Formula  Case  Theory  Remark  Electron energy at the peak of the ionization cross section [eV]
gaseous n-C4H10  name: butane  binary-encounter-Bethe (BEB) theory on Hartree-Fock orbitals with an ωB97M-V threshold  not checked against measurements  74